DFT results

r2SCAN+rVV10 gives rocksalt Al0.75Sc0.25N co-doped with 2.08% Ca on the cation sublattice and 2.08% O on the anion sublattice (zero pressure, one Al35Sc12CaN47O SQS) an effective coordination number of Al of 5.8, a mean bond length of Al of 2.057 Å, an effective coordination number of Sc of 5.9, a mean bond length of Sc of 2.156 Å, an effective coordination number of Ca of 5.9 and a mean bond length of Ca of 2.222 Å.
RPBE predicts that diffusion of the interstitial H along the coincidence interface of Si-terminated CoSi2(111) with β-Si3N4(0001) (4:1 heterointerface supercell, azimuthal angle 0°, misfit strain of -1.2% and -1.2% accommodated in Si3N4) (remark: the same calculation in r2SCAN missed its lab check; an idealized interface; depends on the coverage, as the cell is narrow) has a migration barrier (along [-101]) of 1.25 eV, a migration barrier (along [1-21]) of 1.25 eV, a migration barrier in the easiest direction minus the bulk's of 1.03 eV and a migration barrier in the easiest direction minus the bulk's, plus the segregation energy of -0.28 eV.